Simulation summary

Within PET-OMat-S (machine-learned potential), Nb2SnSiAs2 [P-4m2] (1 + 1 superlattice) is found to have a shear modulus (Hill average) of 73.36 GPa, a Young's modulus (Hill average) of 184.2 GPa, a highest zone-centre vibration of the computed cell of 366.2 cm⁻¹, a Poisson's ratio (Hill average) of 0.255, a longitudinal speed of sound in a polycrystal of 5.529 km/s and a transverse speed of sound in a polycrystal of 3.170 km/s.

Within hybrid DFT (HSE06), Hf2HgN [P63/mmc] is found to have a theoretical band gap of 0.0 eV.

Y₂SnGe (yttrium tin germanide) [C2/m, no. 12] (superlattice with 2/2 periodicity) was studied in MACE-MPA-0 (machine-learned potential), where its shear modulus (Hill average) equals 42.48 GPa, its Young's modulus (Hill average) equals 105.5 GPa, its Poisson's ratio (Hill average) equals 0.241, its longitudinal speed of sound in a polycrystal equals 4.540 km/s, its transverse speed of sound in a polycrystal equals 2.652 km/s and its elastic Debye temperature equals 298.0 K.

Within hybrid DFT (HSE06), Ca₄AgAuO₆ (calcium silver gold oxide) [C2/m, no. 12] (superlattice with 1/1 periodicity) (remark: doubtful: it includes the strain energy of another functional's geometry) is found to have an energy of formation of -2.0 eV per atom.

intermetallic AgPtCu₂ [P2/m, no. 10] (superlattice with 3/3 periodicity) was studied in DFT (r2SCAN), where its density equals 12.67 g/cm³, its mean distance to the nearest neighbour equals 2.653 Å, its lattice constant a equals 4.530 Å, its lattice constant b equals 8.375 Å, its lattice constant c equals 4.728 Å and its β of the conventional cell equals 109.5 °.

Within DFT (r2SCAN), intermetallic LaCoPt [Imma, no. 74] is found to have a density of states within about 0.4 eV of the Fermi level of 0.723 states/eV per atom, a spin polarisation near the Fermi level of -24.98 % and a largest spin moment on one atom of 1.532 μB.

CaCo₂SiGe [I4mm, no. 107] was studied in DFT (r2SCAN), where its energy of formation equals -0.5 eV per atom.

Within WC, intermetallic FeCoNi₂ [P4/mmm, no. 123] is found to have a density of states within about 0.4 eV of the Fermi level of 0.844 states/eV per atom, a spin polarisation near the Fermi level of -41.26 % and a largest spin moment on one atom of 2.708 μB.

MnAg4ZnAl2 [P4/mmm] was studied in DFT (r2SCAN) (remark: doubtful: it includes the strain energy of another functional's geometry), where its energy of formation equals 0.0 eV per atom.

Within DFT (PBEsol), intermetallic AgAu [P4/mmm, no. 123] (superlattice with 3/3 periodicity) is found to have a density of states within about 0.4 eV of the Fermi level of 0.283 states/eV per atom.

Within r2SCAN+rVV10, NbSeS [C2/m, no. 12] is found to have a density of states within about 0.4 eV of the Fermi level of 0.519 states/eV per atom.

Within DFT (r2SCAN), Mg2PdCu3 [R-3m] is found to have an energy of formation of -0.3 eV per atom.

Within DFT (PBEsol), intermetallic TaCuNiPd [Pmm2, no. 25] (superlattice with 2/2 periodicity) is found to have a density of states within about 0.4 eV of the Fermi level of 0.583 states/eV per atom.

Na4SiGeO6 [Cm] (2 + 2 superlattice) was studied in r2SCAN+rVV10, where its mean electron mass equals 0.47 electron masses.

Within r2SCAN+D3(BJ), an isolated sheet of TaNbCSe₂ (remark: doubtful) is found to have a work function of 5.2 eV.

Within M08-SO, BaSrCd₂Bi₂H₂ [P2₁/m, no. 11] (superlattice with 2/2 periodicity) (remark: doubtful) is found to have an extinction coefficient at 589 nm of 0.000.